DFT results

α-cristobalite SiO2(101) with 4.9 single silanols per nm², reaction OH* + EtSH → SEt* + H2O (surface group's replacement), 1.63 nm² cell by r2SCAN+rVV10 (remark: not checked against measurements) => activation barrier (from the adsorbed state) 1.61 eV, transition-state energy (relative to the separated reactants) 0.97 eV, reverse barrier (from the adsorbed products) 1.11 eV
Si(100)-(2×1):H with one H on each dimer atom, etch step (*Ge)(*Si)(*SiH)SiF + HF(g) → (*Ge)(*Si)SiF2 + *SiH2 (HF breaking the Si-Si dimer bond; Ge in place of one of the site's Si neighbours), in-plane supercell area: 1.18 nm2 by rev-vdW-DF2//r2SCAN+rVV10 (remark: r2SCAN+rVV10 missed its lab check on barriers) => activation barrier (from the adsorbed state) 1.41 eV, transition-state energy (relative to the separated reactants) 1.07 eV, reverse barrier 2.50 eV